[transition-state theory on HSE06-D3(BJ)//r²SCAN+rVV10 (no better than guessing on published processes)] bare Si(100) in the p(2×2) buckled-dimer reconstruction relative to OH-terminated amorphous HfO2 (6.7 groups/nm²), initial uptake of BCl3 with no inhibitor, precursor at 10 Pa (remark: r2SCAN+rVV10 missed its lab check on sticking probabilities; first steps on ideal surfaces, not a film's selectivity; one patch of a glass that a learned potential made; this approach missed its lab check on selectivity; uptake on HfO2 may be too high; uptake on bare Si may be too high): log₁₀ of the uptake rate on bare Si relative to that on HfO2 (T = 400 °C) = 0.0, log₁₀ of the uptake rate on bare Si relative to that on HfO2 (T = 500 °C) = -0.9
[HSE06-D3//r²SCAN+rVV10] NO on the 2×1 reconstructed Si(100) surface terminated by one H per dimer atom, coverage 0.85 per nm², intact (remark: not checked against measurements; at best metastable, as a reacted form is lower in r2SCAN+rVV10): ΔE_ads (negative means binding) = -0.14 eV
[PBE0-D3(BJ)/SMD//B3LYP-D4] the aqueous cleavage of the B-F bond of [B(OH)3-F]⁻ by water (helped by HF), 3 further explicit waters, etchant at 1 mol/L, an alternative to the lowest path found, dissociative path (remark: this method missed its lab check): Δ‡G at 25 °C (greatest increase from the reactants or any preceding local minimum) = 34.1 kJ/mol
[rev-vdW-DF2] reaction Ru(Me-amd)* + O* → Ru* + CH3NC(CH3)(O)NCH3* on Ru(0001), Me-amd: N,N'-dimethylacetamidinate (remark: this method puts whole depositions too far uphill): reaction energy at infinite separation of the adsorbed species = 1.02 eV
[rev-vdW-DF2//r²SCAN+rVV10] bare Cu(111), reaction [C4H9S]* + RuCp2 → C5H5* + [C4H9S]Ru(C5H5) (RuCp2 = bis(cyclopentadienyl)ruthenium) at a full inhibitor layer of butanethiol (bound by BuSH → C4H9S* + ½ H2; 6.1 per nm²), 1.48 nm² cell (remark: not checked against measurements; a surface atom is drawn up, over an unknown barrier; an inhibitor lifts off the surface, over an unknown barrier; from a constrained structure, not a true saddle; its electronic state is in doubt): ETS relative to the separated reactants = 4.89 eV, barrier height measured from the adsorbed state = 5.25 eV
[PBEsol ΔSCF on r²SCAN+rVV10 geometries] clean CoSi2(111) surface with Si–Co–Si trilayer termination, N atom (in N2; bonded to N, and to Co of the surface) of reacted N2O (split into N2 (on Co) and O (on Si)), coverage 0.91 per nm² (remark: not checked against measurements; other products may be lower): core-level N 1s binding-energy shift (relative to N bonded to N and O in gaseous N2O, after adding the adsorbate-free surface's work function) = -7.10 eV
[r²SCAN-D4//ωB97X-D3(BJ)] gas-phase dissociation Ir(EtCp)(cod) → Ir(EtCp) + cod, cod: 1,5-cyclooctadiene (remark: not checked against measurements): bond dissociation energy at 0 K = 5.26 eV
[LC-ωPBE-D3(BJ)/SMD//B3LYP-D4] Hf–N bond scission by HCl(aq) in the Hf(OH)3-NHHf(OH)3 cluster model of an oxidized Hf nitride surface, 3 further explicit waters, etchant at 1 mol/L, its parts already together, a path on which the metal first binds the new group (remark: this method missed its lab check; includes the metal's uptake of water; the metal may hold too few waters; forms with a further bridge, which can be much lower, were left out): ΔG(separated reactants → reactant complex) at 25 °C = -193.5 kJ/mol, Gibbs energy of activation Δ‡G for TS1 measured from the isolated reactants (formation of the Hf-Cl bond, 25 °C) = -168.8 kJ/mol, relative Gibbs energy ΔG of the intermediate (bond uncleaved, incoming non-water group bound to the metal, 25 °C, separated reactants as zero) = -221.2 kJ/mol, Gibbs energy at 25 °C of the second transition state, where the hafnium–nitrogen bond breaks, referenced to infinitely separated reactants = -155.9 kJ/mol, G(product complex) − G(separated reactants) at 25 °C = -247.2 kJ/mol
[r²SCAN+rVV10] α-cristobalite SiO2(101) surface with 4.9 single silanol groups/nm², reaction O-SiHMe2* + H → O-SiMe2* + H2 (hydrogen abstraction by a radical; following O-H* + SiH2Me2 → O-SiHMe2* + H2; the grafted Si is bonded to one O of the surface), 1.63 nm² cell: ZPE(separated products) − ZPE(separated reactants) = 0.01 eV
[r²SCAN ΔSCF] non-crystalline In–Ga–Zn oxide with [In]:[Ga]:[Zn] = 1:1:2, Ga atom (neighbours O at 1.83, 1.84 and 1.92 Å; H at 1.60 Å; nearest metal Ga at 2.97 Å; 1.6 Å from the defect) at an O vacancy holding one H (charge +1; as H on metal; the missing O was bonded to 1 In, 1 Ga and 1 Zn; nearest metals Ga at 1.6 Å, In at 2.1 Å, Zn at 2.4 Å, Zn at 3.2 Å and Zn at 3.3 Å) (remark: not checked against measurements; a learned potential made the glass; without the cell's charged background, about 0.2 eV higher per unit of positive charge): Ga 2p BE shift vs. mean Ga BE of the defect-free film = 0.27 eV
[r²SCAN on r²SCAN+rVV10 geometries] unsupported 8-cation-layer (100) slab cleaved from ferroelectric o-Hf0.5Zr0.5O2 (Pca21), polar axis c, Hf and Zr in alternate planes, with 2 H2O taken up on each face per 26 Å² cell (remark: not checked against measurements): E_form from bulk monoclinic P21/c and free molecular H2O at 0 K = 31.6 meV per cation, relative energy of the parent bulk polymorph, referenced to bulk monoclinic P21/c = 54.6 meV per cation
[ωB97X-D3(BJ)] gaseous Rh(thd)⁺, doublet, cation of: (2,2,6,6-tetramethyl-3,5-heptanedionato)rhodium: net Hirshfeld charge on the Rh atom = 0.76 e, Hirshfeld charge on the 2,2,6,6-tetramethyl-3,5-heptanedionato ligand = 0.24 e, Hirshfeld spin density on Rh = 0.98, Hirshfeld spin population on the 2,2,6,6-tetramethyl-3,5-heptanedionato ligand = 0.02
[CCSD(T)//ωB97X-D3(BJ)] process PtI(g) + e⁻ → Pt(g) + I⁺(g) + 2e⁻ (remark: not checked against measurements; includes a large, rough spin-orbit shift; a ground state's spin is unsure): reaction threshold energy from thermochemistry at 0 K = 12.75 eV
[r2SCAN] Al2O3/NiSi(010) interface with a thin melt-quenched Al2O3 layer on MnP-type NiSi, layer of 48 atoms per nm², mean of 2 samples, 114 Å² surface cell (remark: a learned potential made the layer): avg. Ni-Al bond length, deposit–substrate = 2.53 angstrom, avg. Ni-O bond length, deposit–substrate = 2.10 angstrom, avg. Si-Al bond length, deposit–substrate = 2.54 angstrom, avg. Si-O bond length, deposit–substrate = 1.65 angstrom
[LDA] 5-layer stack of GaS in AbbA BccB CaaC AbbA BccB stacking, sites lettered from the bottom, anions in capitals (remark: not checked against measurements): lattice constant a (taken from the isolated layer and kept fixed) = 3.532 angstrom, Δφ (electrostatic potential in vacuum, above minus below) = -91.3 mV, perpendicular 2D polarization P⊥ (positive from bottom to top) = -0.808 pC/m
[rev-vdW-DF2] the reaction Ir(Cp)* → Ir* + (Cp)* on Ir(111) precovered with 5.8 O per nm², 1.03 nm² cell (remark: this method missed its lab check on clean surfaces' barriers; DFT didn't follow the whole path): forward barrier Ea,fwd, referenced to the adsorbed reactant = 2.27 eV, reverse activation barrier from the separately adsorbed products = 1.95 eV, ΔEa,app (covered − clean), with gas-phase reference states = 1.35 eV